Calculated properties

GaO₃Sc (space group R-3, rhombohedral)
functional: GGA-PBE
calculated band gap: 4.12 eV